Simulation summary

| formula | space group | system | theory | ħω of O (softer of two modes perpendicular to the path, fixed host) [meV] | energy ħω of the higher of the two O modes transverse to the diffusion path (frozen lattice) [meV] |
|---|---|---|---|---|---|
| V2AlC | P63/mmc | O migration by the interstitial mechanism, at the highest saddle for diffusion within the (001) plane, O next to 2 Al and 1 V | DFT-r2SCAN | 58 | 72 |